Relaxed structures from a DFT study of interstitial Mo inside the layer in free-standing monolayer 2H-WS2

They can include metastable forms and reference structures, such as a clean host or a free molecule. Learned potentials proposed many of the starting structures, and made any amorphous part.

A slab (MoS72W36, charge -1, net moment 1 μB), relaxed in HSE06:
109
Lattice="18.9535 0 0 -9.4768 16.4142 0 0 0 19" pbc="T T F"
S 7.556 15.308 7.699
S 0.013 2.136 7.764
S -7.608 15.353 7.752
S 3.173 1.831 7.95
S 6.33 1.83 7.924
S 9.48 1.828 7.924
S 12.631 1.827 7.925
S -1.595 4.61 7.927
S 1.605 4.61 7.932
S 4.749 4.566 7.925
S 7.904 4.564 7.924
S 11.057 4.562 7.925
S 14.212 4.558 7.928
S -3.161 7.309 7.918
S 0 7.312 7.917
S 3.162 7.31 7.917
S 6.323 7.296 7.924
S 9.479 7.296 7.925
S 12.635 7.295 7.923
S -4.727 10.021 7.918
S -1.577 10.031 7.915
S 1.572 10.03 7.916
S 4.722 10.017 7.918
S 7.899 10.027 7.926
S 11.054 10.03 7.927
S -6.279 12.726 7.926
S 6.271 12.713 7.933
S -3.142 12.757 7.916
S -0.004 12.759 7.916
S 3.133 12.752 7.915
S -4.678 15.499 7.932
S -1.564 15.497 7.917
S 1.56 15.495 7.917
S 4.668 15.49 7.935
S 15.797 1.819 7.959
S 9.474 12.775 7.96
W 9.426 16.374 8.43
W 6.356 -0.001 9.482
W 9.475 -0.002 9.48
W 4.753 2.743 9.485
W 7.905 2.741 9.482
W 11.055 2.739 9.483
W 14.21 2.734 9.488
W -1.578 2.806 9.493
W 1.602 2.8 9.494
W -3.168 5.499 9.482
W 0.001 5.507 9.484
W 3.176 5.503 9.482
W 6.326 5.476 9.482
W 9.48 5.474 9.483
W 12.635 5.474 9.483
W -4.736 8.208 9.48
W -1.579 8.218 9.479
W 1.579 8.217 9.479
W 4.736 8.206 9.48
W 7.9 8.206 9.483
W 11.057 8.206 9.483
W -6.298 10.921 9.481
W -3.148 10.937 9.478
W -0.003 10.94 9.477
W 3.143 10.934 9.479
W 6.294 10.91 9.482
W 9.473 10.942 9.488
W -7.83 13.648 9.491
W -4.704 13.66 9.483
W -1.57 13.672 9.479
W 1.564 13.669 9.479
W 4.691 13.651 9.484
W 7.825 13.652 9.494
W -6.251 16.399 9.494
W 3.117 16.411 9.482
W 6.259 16.369 9.495
Mo 9.418 16.368 10.672
S 3.176 1.832 11.028
S 6.333 1.829 11.042
S 9.479 1.825 11.039
S 12.627 1.825 11.044
S 15.797 1.819 11.025
S -1.599 4.619 11.043
S 1.608 4.62 11.041
S 4.75 4.569 11.042
S 7.904 4.563 11.041
S 11.057 4.562 11.041
S 14.212 4.563 11.041
S -3.16 7.312 11.041
S 0 7.317 11.043
S 3.161 7.313 11.043
S 6.321 7.297 11.04
S 9.479 7.296 11.041
S 12.637 7.296 11.04
S -4.724 10.021 11.041
S -1.576 10.032 11.04
S 1.571 10.031 11.04
S 4.719 10.016 11.042
S 7.895 10.025 11.043
S 11.058 10.028 11.041
S -6.273 12.718 11.041
S 3.128 12.749 11.046
S 6.263 12.705 11.038
S -3.138 12.754 11.043
S -0.004 12.758 11.04
S 9.475 12.775 11.024
S -4.668 15.496 11.039
S -1.562 15.495 11.043
S 1.557 15.493 11.042
S 4.657 15.487 11.038
S 0.015 2.167 11.232
S -7.578 15.339 11.241
S 7.52 15.288 11.301

A slab (MoS72W36, charge -2), relaxed in r2SCAN+rVV10:
109
Lattice="19.0199 0 0 -9.5099 16.4717 0 0 0 19" pbc="T T F"
S 7.622 15.381 7.531
S 12.66 1.832 7.838
S 15.888 1.872 7.843
S 11.06 4.562 7.845
S 14.253 4.568 7.811
S -3.16 7.337 7.786
S 0.024 7.336 7.846
S 9.482 7.296 7.845
S 12.661 7.309 7.8
S 4.749 10.043 7.848
S 7.917 10.047 7.838
S -4.735 10.065 7.786
S -1.56 10.079 7.804
S 1.599 10.066 7.835
S 11.084 10.058 7.811
S -3.144 12.823 7.846
S 0.008 12.822 7.835
S 3.154 12.801 7.823
S 6.299 12.75 7.808
S 9.566 12.822 7.843
S 4.683 15.55 7.808
S 1.563 15.562 7.848
S 9.467 1.833 7.893
S 7.879 4.548 7.918
S -1.563 4.606 7.878
S 1.607 4.605 7.946
S 3.184 7.307 7.9
S 6.322 7.28 7.893
S -6.301 12.814 7.878
S -4.717 15.559 7.946
S -1.589 15.574 7.9
S 6.266 1.834 7.998
S 0.057 1.987 7.97
S 4.722 4.508 7.998
S -7.761 15.526 7.97
S 3.078 1.776 8.179
Mo 9.272 16.333 9.011
W -4.755 8.235 9.346
W 7.885 13.721 9.316
W 6.316 16.439 9.316
W 11.087 2.744 9.419
W 14.262 2.745 9.384
W -3.196 5.534 9.367
W 9.499 5.483 9.429
W 12.67 5.488 9.376
W 7.921 8.228 9.419
W 11.089 8.227 9.376
W -1.585 8.262 9.371
W 1.588 8.267 9.424
W 4.759 8.25 9.444
W -6.314 10.935 9.367
W -3.146 10.966 9.371
W 0.013 10.987 9.389
W 3.172 10.986 9.402
W 6.329 10.964 9.4
W 9.509 10.977 9.384
W -1.556 13.712 9.424
W 1.591 13.724 9.402
W 4.736 13.714 9.371
W 0.015 16.466 9.443
W 3.15 16.469 9.4
W 7.912 2.736 9.498
W -1.584 2.826 9.486
W 3.166 5.535 9.521
W 6.327 5.483 9.498
W 0.006 5.568 9.464
W -7.853 13.685 9.485
W -4.684 13.691 9.464
W -3.133 16.444 9.521
W 4.714 2.72 9.615
W 1.53 2.969 9.711
W -6.173 16.31 9.711
W 0.884 0.509 10.836
S 7.974 15.584 10.837
S 15.832 1.796 10.936
S 14.256 4.584 10.934
S 12.686 7.323 10.923
S -3.188 7.355 10.923
S -4.734 10.031 10.923
S -1.577 10.069 10.941
S 11.099 10.053 10.934
S 6.342 12.82 10.925
S 9.472 12.812 10.936
S 4.764 15.552 10.925
S 9.539 1.823 11.014
S 12.691 1.832 10.961
S 7.942 4.584 11.036
S 11.109 4.582 10.968
S -1.668 4.713 10.977
S 6.349 7.348 11.014
S 9.523 7.328 10.968
S -0.028 7.409 10.985
S 3.173 7.403 11.025
S 1.586 10.097 10.971
S 4.756 10.092 10.983
S 7.933 10.073 10.961
S -6.262 12.67 10.977
S -3.107 12.741 10.985
S 0.028 12.795 10.971
S 3.18 12.816 10.96
S -1.511 15.517 11.025
S 1.609 15.543 10.983
S 6.371 1.809 11.107
S 4.753 4.611 11.107
S 3.112 1.796 11.226
S 1.577 4.823 11.156
S -4.543 15.424 11.156
S -0.135 2.467 11.469
S -7.44 15.12 11.469

A slab (MoS72W36, charge -2, net moment 2 μB), relaxed in r2SCAN+rVV10:
109
Lattice="19.0199 0 0 -9.5099 16.4717 0 0 0 19" pbc="T T F"
S 7.694 15.421 7.563
S -3.161 7.343 7.748
S -4.73 10.061 7.748
S 12.658 1.831 7.817
S 15.878 1.869 7.823
S -1.577 4.617 7.835
S 11.052 4.558 7.818
S 14.244 4.571 7.777
S 0.027 7.343 7.808
S 9.475 7.29 7.818
S 12.656 7.306 7.767
S 7.916 10.045 7.818
S 11.082 10.049 7.777
S -1.551 10.085 7.768
S 1.611 10.076 7.806
S 4.762 10.052 7.827
S -6.299 12.797 7.835
S -3.137 12.822 7.808
S 0.022 12.828 7.806
S 3.175 12.813 7.804
S 6.326 12.769 7.793
S 9.558 12.814 7.823
S 1.577 15.568 7.827
S 4.712 15.563 7.791
S 9.461 1.831 7.865
S 0.02 2.015 7.876
S 7.87 4.543 7.888
S 1.602 4.609 7.896
S 3.186 7.312 7.866
S 6.318 7.276 7.866
S -7.756 15.483 7.878
S -4.717 15.553 7.896
S -1.585 15.573 7.866
S 6.252 1.83 7.955
S 4.713 4.498 7.955
S 3.045 1.757 8.128
Mo 9.381 16.401 8.947
W 12.665 5.488 9.345
W 15.816 5.543 9.329
W -4.756 8.235 9.309
W 11.086 8.222 9.345
W -1.583 8.267 9.334
W 12.709 10.925 9.328
W -3.141 10.965 9.334
W 7.908 13.744 9.311
W 6.347 16.445 9.31
W 12.676 0.003 9.381
W 11.081 2.743 9.394
W -1.596 2.838 9.448
W 14.255 2.756 9.358
W 9.49 5.478 9.402
W 0.004 5.567 9.419
W 4.759 8.25 9.417
W 7.917 8.223 9.394
W 1.59 8.271 9.389
W 0.02 10.991 9.357
W 3.183 10.993 9.379
W 6.341 10.974 9.382
W 9.515 10.965 9.358
W -7.85 13.669 9.447
W -4.686 13.691 9.42
W -1.552 13.712 9.389
W 1.603 13.73 9.379
W 4.759 13.728 9.355
W 0.015 16.467 9.416
W 7.897 2.73 9.466
W 3.157 5.527 9.477
W 6.314 5.472 9.466
W -3.144 16.44 9.478
W 4.687 2.705 9.564
W 1.482 2.95 9.634
W -6.212 16.279 9.635
S 8.094 15.653 10.826
S 12.689 1.838 10.937
S 15.83 1.81 10.912
S 11.102 4.582 10.941
S 14.253 4.595 10.905
S -1.675 4.728 10.936
S 9.52 7.322 10.941
S 12.686 7.323 10.891
S -3.188 7.361 10.886
S -0.027 7.406 10.945
S -4.729 10.029 10.886
S 11.107 10.045 10.905
S -1.573 10.072 10.907
S 1.591 10.099 10.941
S 7.938 10.068 10.938
S -6.253 12.656 10.936
S -3.109 12.744 10.945
S 0.032 12.799 10.941
S 3.194 12.824 10.937
S 6.361 12.837 10.916
S 9.485 12.802 10.913
S 4.789 15.56 10.916
W 0.822 0.474 10.963
S 9.526 1.822 10.986
S 7.929 4.576 11.005
S 6.342 7.337 10.986
S 3.167 7.392 10.99
S 4.763 10.094 10.959
S -1.523 15.517 10.99
S 1.614 15.547 10.959
S 6.34 1.802 11.065
S 4.732 4.588 11.065
S 1.567 4.794 11.099
S -4.573 15.429 11.1
S 3.036 1.753 11.156
S -0.17 2.476 11.437
S -7.451 15.085 11.436

A slab (MoS72W36), relaxed in r2SCAN+rVV10:
109
Lattice="19.0199 0 0 -9.5099 16.4717 0 0 0 19" pbc="T T F"
S 0.386 2.05 6.842
Mo -0.64 1.462 8.61
S 3.087 1.804 8.936
S 6.312 1.821 8.914
S 9.507 1.833 8.909
S 12.705 1.849 8.925
S 15.93 1.819 8.909
S 1.521 4.516 8.936
S 4.724 4.557 8.905
S 7.915 4.571 8.906
S 11.101 4.583 8.921
S -0.01 7.313 8.949
S 3.148 7.3 8.914
S 6.332 7.314 8.906
S 9.513 7.322 8.921
S 12.686 7.325 8.945
S -1.587 10.064 8.944
S 1.582 10.065 8.921
S 4.756 10.061 8.909
S 7.935 10.066 8.921
S 11.102 10.068 8.945
S -3.172 12.81 8.944
S 0.003 12.813 8.924
S 3.182 12.816 8.913
S 6.369 12.823 8.924
S -4.767 15.551 8.949
S -1.587 15.554 8.921
S 1.596 15.564 8.913
S 4.776 15.569 8.928
S 7.956 15.632 8.908
S -1.586 4.575 9.005
S 14.283 4.596 8.956
S -3.167 7.317 8.965
S -4.753 10.067 8.952
S -6.341 12.815 8.965
S 9.538 12.816 8.955
S -7.925 15.555 9.004
W 6.34 0 10.488
W 9.514 0.005 10.474
W 12.691 0.01 10.476
W 15.863 0.007 10.515
W 1.464 2.675 10.478
W 4.719 2.737 10.475
W 7.91 2.742 10.469
W 11.093 2.749 10.475
W 14.287 2.762 10.505
W -3.173 5.503 10.55
W -0.001 5.492 10.528
W 3.145 5.463 10.475
W 6.322 5.48 10.465
W 9.5 5.487 10.476
W 12.676 5.492 10.503
W -4.756 8.24 10.517
W -1.582 8.243 10.518
W 1.586 8.235 10.488
W 4.746 8.224 10.468
W 7.917 8.229 10.476
W 11.09 8.232 10.499
W -6.336 10.978 10.517
W -3.164 10.984 10.511
W 0.008 10.986 10.492
W 3.176 10.982 10.473
W 6.343 10.977 10.474
W 9.51 10.977 10.502
W -7.915 13.716 10.55
W -4.747 13.725 10.518
W -1.577 13.73 10.492
W 1.596 13.732 10.476
W 4.77 13.731 10.476
W 7.951 13.737 10.504
W -6.339 16.47 10.528
W -1.616 2.796 10.635
W -9.481 16.42 10.634
S 6.321 1.838 12.036
S 9.502 1.835 12.032
S 12.678 1.842 12.041
S 3.12 1.85 12.044
S 1.578 4.521 12.044
S 4.737 4.565 12.03
S 7.907 4.57 12.03
S 11.077 4.57 12.046
S 3.168 7.3 12.036
S 6.326 7.307 12.03
S 9.493 7.311 12.046
S 1.6 10.071 12.046
S 4.756 10.056 12.032
S 7.912 10.053 12.046
S 0.018 12.821 12.048
S 3.182 12.813 12.035
S 6.35 12.803 12.04
S -1.573 15.566 12.046
S 1.593 15.566 12.035
S 4.749 15.553 12.046
S -0.026 1.815 12.145
S 15.81 1.814 12.112
S 14.245 4.57 12.083
S -3.173 7.346 12.091
S 0.018 7.337 12.073
S 12.668 7.319 12.069
S -4.749 10.069 12.078
S -1.57 10.08 12.07
S 11.087 10.057 12.069
S -6.319 12.796 12.091
S -3.15 12.817 12.07
S 9.496 12.797 12.083
S 7.892 15.529 12.111
S -4.731 15.563 12.073
S -1.57 4.655 12.158
S -7.848 15.53 12.158

A slab (MoS72W36), relaxed in HSE06:
109
Lattice="18.9535 0 0 -9.4768 16.4142 0 0 0 19" pbc="T T F"
S 0.368 2.036 6.839
Mo -0.634 1.456 8.607
S 3.079 1.793 8.945
S 6.291 1.814 8.928
S 9.474 1.826 8.924
S 12.66 1.843 8.937
S 15.876 1.814 8.921
S 1.514 4.505 8.944
S 4.71 4.542 8.916
S 7.889 4.556 8.921
S 11.062 4.569 8.936
S 3.137 7.277 8.927
S 6.311 7.29 8.921
S 9.48 7.297 8.937
S 1.576 10.031 8.938
S 4.74 10.027 8.925
S 7.908 10.031 8.937
S 0.002 12.768 8.942
S 3.171 12.772 8.929
S 6.347 12.777 8.939
S -1.581 15.499 8.938
S 1.59 15.509 8.928
S 4.761 15.515 8.941
S 7.93 15.575 8.922
S -1.584 4.565 9.015
S 14.233 4.584 8.969
S -3.157 7.295 8.982
S -0.012 7.291 8.963
S 12.642 7.302 8.963
S -4.736 10.033 8.972
S -1.582 10.03 8.962
S 11.065 10.033 8.964
S -6.318 12.768 8.984
S -3.161 12.765 8.963
S 9.507 12.769 8.971
S -7.895 15.495 9.017
S -4.748 15.494 8.965
W 6.318 0 10.499
W 9.481 0.005 10.485
W 12.648 0.01 10.485
W 15.811 0.009 10.521
W 1.458 2.666 10.477
W 4.702 2.728 10.481
W 7.883 2.733 10.478
W 11.055 2.74 10.484
W 14.237 2.754 10.51
W 3.134 5.443 10.48
W -0.002 5.474 10.534
W 6.301 5.461 10.473
W 9.467 5.468 10.487
W 12.632 5.473 10.513
W -4.739 8.212 10.531
W -1.577 8.215 10.53
W 1.58 8.207 10.498
W 4.729 8.195 10.478
W 7.89 8.2 10.488
W 11.051 8.204 10.513
W -6.314 10.939 10.532
W -3.153 10.946 10.526
W 0.008 10.948 10.505
W 3.166 10.944 10.485
W 6.321 10.939 10.485
W 9.477 10.938 10.515
W -4.73 13.677 10.532
W -1.571 13.682 10.506
W 1.591 13.685 10.488
W 4.754 13.684 10.486
W 7.924 13.688 10.513
W -6.316 16.411 10.536
W -1.61 2.787 10.635
W -3.164 5.486 10.559
W -7.887 13.666 10.562
W 9.506 16.361 10.637
S 3.104 1.847 12.042
S 6.297 1.834 12.04
S 9.469 1.83 12.038
S 12.636 1.837 12.044
S 1.572 4.501 12.041
S 4.72 4.549 12.032
S 7.878 4.554 12.035
S 3.157 7.272 12.039
S 6.304 7.281 12.035
S 4.739 10.02 12.038
S 3.173 12.769 12.042
S 6.329 12.76 12.046
S 1.589 15.513 12.041
S 4.736 15.501 12.05
S -0.025 1.81 12.14
S 15.756 1.811 12.112
S 11.039 4.554 12.052
S 14.196 4.553 12.087
S -3.161 7.32 12.099
S 0.019 7.31 12.079
S 9.459 7.284 12.053
S 12.624 7.292 12.077
S -4.732 10.034 12.089
S -1.563 10.044 12.079
S 1.596 10.035 12.053
S 7.883 10.017 12.053
S 11.048 10.021 12.078
S -6.297 12.752 12.101
S -3.138 12.773 12.08
S 0.019 12.777 12.057
S 9.462 12.752 12.089
S -4.715 15.511 12.08
S -1.567 15.514 12.053
S 7.866 15.475 12.114
S -1.564 4.637 12.159
S -7.823 15.477 12.161

A slab (MoS72W36, charge -1, net moment 1 μB), relaxed in HSE06:
109
Lattice="18.9535 0 0 -9.4768 16.4142 0 0 0 19" pbc="T T F"
S 0.013 2.194 7.722
S 7.582 15.306 7.72
S -7.646 15.358 7.781
S 6.323 1.83 7.929
S 9.478 1.827 7.927
S 12.635 1.827 7.93
S -1.599 4.625 7.93
S 1.606 4.623 7.937
S 4.746 4.567 7.927
S 7.901 4.561 7.927
S 11.057 4.559 7.928
S 14.212 4.558 7.93
S -3.164 7.315 7.921
S -0.002 7.323 7.918
S 3.16 7.316 7.92
S 6.32 7.294 7.926
S 9.477 7.291 7.927
S 12.633 7.293 7.927
S -4.731 10.024 7.921
S -1.581 10.038 7.919
S 1.57 10.036 7.919
S 4.721 10.019 7.92
S 7.895 10.02 7.927
S 11.053 10.024 7.929
S -6.29 12.727 7.931
S 6.276 12.712 7.937
S -3.149 12.761 7.921
S -0.007 12.764 7.919
S 3.133 12.754 7.918
S -4.69 15.498 7.931
S -1.57 15.499 7.921
S 1.559 15.497 7.921
S 4.672 15.487 7.931
S 3.164 1.832 7.956
S 15.804 1.818 7.963
S 9.472 12.759 7.956
W 18.894 0.033 8.433
W 9.473 -0.001 9.483
W 4.745 2.746 9.489
W 7.902 2.739 9.486
W 11.056 2.737 9.486
W 14.216 2.735 9.491
W -1.564 2.816 9.493
W 1.585 2.806 9.497
W -3.172 5.505 9.484
W -0.001 5.522 9.486
W 3.177 5.51 9.485
W 6.323 5.474 9.486
W 9.478 5.471 9.486
W 12.634 5.471 9.486
W -4.74 8.211 9.483
W -1.581 8.225 9.482
W 1.576 8.224 9.482
W 4.735 8.209 9.483
W 7.898 8.201 9.486
W 11.055 8.202 9.486
W -6.302 10.92 9.485
W -3.154 10.941 9.482
W -0.006 10.946 9.481
W 3.143 10.937 9.482
W 6.294 10.908 9.485
W 9.471 10.932 9.489
W -7.851 13.635 9.496
W 7.839 13.639 9.497
W -4.713 13.664 9.486
W -1.575 13.675 9.482
W 1.563 13.671 9.482
W 4.694 13.654 9.486
W -6.256 16.397 9.496
W -3.131 16.412 9.485
W 3.122 16.409 9.484
W 6.256 16.361 9.493
Mo 18.888 0.036 10.674
S 3.165 1.833 11.029
S 6.325 1.829 11.044
S 9.478 1.825 11.043
S 12.632 1.824 11.045
S 15.807 1.817 11.024
S -1.603 4.633 11.042
S 1.608 4.634 11.04
S 4.746 4.57 11.046
S 7.901 4.561 11.044
S 11.057 4.559 11.044
S 14.213 4.563 11.045
S -3.163 7.318 11.044
S -0.002 7.328 11.048
S 3.16 7.319 11.046
S 6.318 7.295 11.042
S 9.477 7.291 11.044
S 12.635 7.294 11.043
S -4.728 10.023 11.045
S -1.58 10.038 11.044
S 1.569 10.037 11.043
S 4.718 10.018 11.046
S 7.892 10.019 11.046
S 11.056 10.022 11.044
S -6.283 12.72 11.045
S 6.267 12.704 11.04
S -3.145 12.759 11.046
S -0.007 12.763 11.044
S 3.13 12.752 11.048
S 9.471 12.757 11.029
S -4.68 15.496 11.045
S -1.568 15.497 11.045
S 1.558 15.495 11.044
S 4.663 15.486 11.042
S -7.62 15.343 11.22
S 0.015 2.231 11.278
S 7.551 15.285 11.28

A slab (MoS72W36, charge -2), relaxed in HSE06:
109
Lattice="18.9535 0 0 -9.4768 16.4142 0 0 0 19" pbc="T T F"
S 0.128 2.217 7.704
S 7.62 15.192 7.705
S 12.662 1.806 7.841
S 14.241 4.543 7.84
S -1.557 4.656 7.847
S -3.153 7.328 7.846
S 4.664 15.432 7.847
S 1.552 15.477 7.847
S 6.315 1.834 7.891
S 9.482 1.82 7.857
S 15.889 1.767 7.884
S 1.637 4.625 7.932
S 4.753 4.565 7.914
S 7.904 4.558 7.883
S 11.068 4.551 7.855
S 0.02 7.331 7.873
S 3.174 7.311 7.903
S 6.326 7.288 7.905
S 9.48 7.287 7.883
S 12.64 7.29 7.856
S -4.744 10.04 7.855
S -1.581 10.044 7.856
S 1.578 10.03 7.879
S 4.73 10.006 7.903
S 7.898 10.013 7.913
S 11.044 10.025 7.891
S 3.136 12.728 7.873
S 6.288 12.682 7.932
S -6.341 12.77 7.899
S -3.175 12.774 7.863
S -0.014 12.758 7.856
S -7.888 15.495 7.902
S -4.754 15.518 7.899
S -1.591 15.5 7.856
S 3.162 1.841 7.96
S 9.462 12.753 7.961
W 18.578 0.215 8.703
W 7.918 2.731 9.432
W 11.082 2.72 9.403
W 14.258 2.709 9.39
W -1.473 2.857 9.393
W -3.157 5.509 9.4
W 0.01 5.539 9.447
W 9.497 5.458 9.429
W 12.66 5.454 9.403
W -4.734 8.215 9.409
W -1.577 8.233 9.419
W 11.069 8.188 9.432
W -6.306 10.93 9.433
W -3.161 10.946 9.415
W -0.011 10.947 9.425
W 4.683 13.634 9.447
W -4.736 13.675 9.44
W -1.585 13.676 9.415
W 1.557 13.661 9.42
W 6.264 16.258 9.393
W -3.143 16.408 9.434
W -0.006 16.403 9.409
W 3.126 16.39 9.4
W 3.2 0.007 9.498
W 4.76 2.747 9.479
W 1.622 2.83 9.52
W 3.193 5.518 9.479
W 6.34 5.468 9.46
W 1.582 8.228 9.451
W 4.744 8.202 9.466
W 7.91 8.187 9.46
W 3.14 10.927 9.451
W 6.293 10.887 9.479
W 9.476 10.915 9.479
W 7.835 13.592 9.521
W 11.07 13.636 9.498
Mo 18.902 0.028 10.909
S 12.673 1.81 10.948
S 15.869 1.779 10.907
S 14.244 4.532 10.948
S 3.198 1.839 11.043
S 6.357 1.815 11.002
S 9.509 1.812 10.969
S 7.932 4.545 10.998
S 11.091 4.537 10.965
S -1.602 4.645 10.981
S 4.77 4.573 11.033
S 1.614 4.673 11.036
S -3.162 7.316 10.968
S -0.011 7.343 11.005
S 3.162 7.33 11.03
S 6.334 7.284 11.02
S 9.505 7.269 10.998
S 12.66 7.271 10.969
S -4.725 10.021 10.979
S -1.59 10.044 10.981
S 1.554 10.043 11.005
S 4.708 10.008 11.03
S 7.9 9.994 11.033
S 11.082 9.999 11.002
S -6.28 12.714 11.011
S 3.11 12.749 11.006
S 6.235 12.677 11.036
S 9.481 12.722 11.043
S -3.152 12.761 10.98
S -0.019 12.767 10.981
S -4.675 15.493 11.011
S -1.566 15.493 10.979
S 1.558 15.492 10.968
S 4.652 15.476 10.982
S -7.608 15.333 11.222
S 0.021 2.275 11.296
S 7.516 15.256 11.296

A slab (MoS72W36, charge -2), relaxed in HSE06:
109
Lattice="18.9535 0 0 -9.4768 16.4142 0 0 0 19" pbc="T T F"
S 7.584 15.321 7.536
S 12.614 1.826 7.842
S 15.833 1.867 7.849
S 11.021 4.547 7.849
S 14.203 4.553 7.816
S -3.149 7.311 7.792
S 9.449 7.271 7.849
S 12.617 7.284 7.805
S -4.72 10.031 7.792
S -1.556 10.044 7.809
S 1.592 10.031 7.839
S 7.889 10.011 7.842
S 11.045 10.024 7.816
S 6.272 12.703 7.81
S 0.007 12.777 7.839
S 3.139 12.755 7.827
S 9.534 12.778 7.85
S 4.66 15.494 7.81
S 9.433 1.828 7.898
S 7.851 4.533 7.923
S -1.555 4.587 7.885
S 0.024 7.311 7.851
S 3.172 7.283 7.905
S 6.299 7.255 7.898
S 4.731 10.007 7.852
S -6.282 12.773 7.886
S -3.134 12.779 7.851
S -1.584 15.519 7.905
S 1.555 15.507 7.852
S 6.244 1.828 8.005
S 0.063 1.983 7.982
S 4.705 4.493 8.005
S 1.602 4.589 7.957
S -7.729 15.477 7.983
S -4.701 15.507 7.957
S 3.066 1.77 8.195
Mo 9.231 16.273 9.005
W -4.739 8.207 9.346
W 7.853 13.667 9.313
W 6.285 16.381 9.313
W 12.614 -0.002 9.398
W 11.048 2.736 9.418
W 14.21 2.736 9.383
W -3.185 5.514 9.367
W 9.466 5.465 9.429
W 12.625 5.47 9.375
W -1.58 8.233 9.372
W 1.581 8.239 9.425
W 4.742 8.222 9.444
W 7.894 8.2 9.418
W 11.05 8.198 9.375
W -6.293 10.899 9.368
W -3.136 10.928 9.372
W 0.012 10.949 9.389
W 3.159 10.947 9.402
W 6.306 10.924 9.399
W 9.475 10.938 9.384
W -1.55 13.664 9.425
W 1.584 13.676 9.402
W 4.716 13.665 9.37
W 0.015 16.41 9.444
W 7.886 2.728 9.499
W -1.58 2.815 9.488
W 3.157 5.52 9.524
W 6.305 5.465 9.499
W 0.004 5.552 9.466
W -7.829 13.638 9.489
W -4.667 13.641 9.466
W -3.117 16.388 9.524
W 4.703 2.715 9.619
W 1.527 2.962 9.716
W -6.148 16.255 9.717
W 0.88 0.507 10.812
S 7.938 15.526 10.824
S 15.773 1.786 10.93
S 14.206 4.569 10.929
S -3.178 7.329 10.919
S 12.641 7.298 10.918
S -4.719 9.997 10.919
S -1.573 10.034 10.937
S 11.06 10.018 10.929
S 6.316 12.774 10.919
S 9.433 12.766 10.93
S 4.744 15.497 10.919
S 9.507 1.818 11.01
S 12.646 1.826 10.955
S 7.916 4.57 11.032
S 11.07 4.567 10.963
S -1.662 4.694 10.974
S 6.328 7.324 11.01
S 9.49 7.303 10.963
S -0.03 7.385 10.982
S 3.162 7.381 11.022
S 7.904 10.038 10.956
S 1.579 10.062 10.967
S 4.738 10.057 10.978
S -6.242 12.627 10.974
S -3.095 12.695 10.982
S 0.028 12.75 10.967
S 3.167 12.771 10.955
S -1.504 15.461 11.022
S 1.603 15.488 10.978
S 6.353 1.803 11.105
S 4.739 4.6 11.105
S 3.109 1.795 11.223
S 1.57 4.815 11.155
S -4.521 15.366 11.155
S -0.133 2.461 11.464
S -7.41 15.068 11.464

A slab (MoS72W36, charge -1, net moment 1 μB), relaxed in HSE06:
109
Lattice="18.9535 0 0 -9.4768 16.4142 0 0 0 19" pbc="T T F"
S 7.64 15.354 7.579
S 12.603 1.823 7.833
S 15.808 1.873 7.822
S 11.005 4.54 7.833
S -1.572 4.606 7.846
S 14.185 4.554 7.79
S -3.153 7.318 7.76
S 0.026 7.319 7.824
S 9.435 7.26 7.833
S 12.606 7.278 7.779
S -4.715 10.024 7.76
S -1.547 10.049 7.787
S 1.605 10.04 7.829
S 7.88 10.003 7.833
S 11.037 10.007 7.789
S -6.274 12.748 7.846
S 6.304 12.725 7.82
S -3.125 12.777 7.824
S 0.021 12.784 7.83
S 3.165 12.77 7.832
S 9.526 12.753 7.822
S 4.696 15.511 7.82
S 9.421 1.824 7.888
S 0.027 2.021 7.886
S 7.836 4.524 7.911
S 1.594 4.583 7.936
S 6.29 7.246 7.888
S 3.173 7.282 7.89
S 4.741 10.015 7.85
S -7.712 15.425 7.885
S -4.71 15.503 7.935
S -1.583 15.52 7.89
S 1.567 15.512 7.85
S 6.224 1.826 7.987
S 4.693 4.477 7.987
S 3.033 1.752 8.167
Mo 9.343 16.334 8.92
W 15.799 0.014 9.319
W 15.756 5.522 9.334
W -1.581 8.235 9.345
W 14.21 8.204 9.316
W -3.136 10.927 9.345
W 12.66 10.883 9.335
W 7.912 13.675 9.319
W 12.627 0.006 9.397
W 11.036 2.734 9.408
W 14.198 2.745 9.367
W -1.61 2.827 9.444
W 9.453 5.457 9.416
W 12.612 5.468 9.353
W -0.008 5.553 9.432
W 1.581 8.24 9.407
W 4.74 8.219 9.436
W 7.886 8.19 9.408
W 11.042 8.188 9.353
W 6.319 10.932 9.397
W 9.476 10.923 9.367
W 0.017 10.953 9.374
W 3.171 10.955 9.399
W -7.833 13.606 9.445
W -4.671 13.63 9.432
W -1.55 13.664 9.407
W 1.596 13.683 9.399
W 4.746 13.683 9.378
W 0.011 16.41 9.436
W 7.867 2.721 9.488
W 3.149 5.508 9.502
W 6.29 5.452 9.488
W -3.132 16.387 9.501
W 4.673 2.697 9.597
W 1.469 2.929 9.671
W -6.206 16.222 9.668
S 8.068 15.6 10.783
W 0.807 0.467 10.915
S 12.639 1.835 10.948
S 15.767 1.824 10.924
S 11.061 4.567 10.949
S 14.197 4.581 10.906
S -1.68 4.704 10.937
S -3.183 7.332 10.89
S 9.486 7.295 10.949
S 12.637 7.296 10.894
S -4.719 9.991 10.89
S -1.574 10.034 10.914
S 7.909 10.028 10.948
S 11.065 10.004 10.906
S -6.243 12.607 10.937
S 9.463 12.741 10.924
S 6.353 12.791 10.918
S 4.777 15.52 10.918
S 9.493 1.816 11.001
S 7.902 4.562 11.021
S 6.32 7.312 11
S -0.035 7.382 10.957
S 3.153 7.37 11.006
S 1.582 10.063 10.954
S 4.745 10.058 10.973
S -3.101 12.693 10.957
S 0.029 12.753 10.954
S 3.183 12.781 10.953
S -1.518 15.46 11.006
S 1.607 15.494 10.973
S 6.323 1.794 11.087
S 4.716 4.578 11.087
S 1.551 4.787 11.109
S -4.556 15.364 11.108
S 3.031 1.748 11.191
S -0.176 2.473 11.421
S -7.421 15.027 11.421
